DFT results

Compound, System, Functional, Remark, "Si-H bond distance, charge state 0 [Å]", "ν̃_harm(Si-H), charge state 0 [cm⁻¹]", "Si-H stretching-mode wavenumber including anharmonicity, charge state 0 [cm⁻¹]", Harmonic Si-D stretching-mode wavenumber in the 0 charge state [cm⁻¹], "Anharmonic ν(Si-D), q = 0 [cm⁻¹]"
"P_Si–H near the SiO2-on-Si(001) interface, model 3", "depth in Si = 0.3 Å, relative to interface 1", DFT-r2SCAN, one site in one model; the passivant doesn't stay bonded at the defect; this method missed its lab check, 1.472, 2310, 2252, 1662, 1632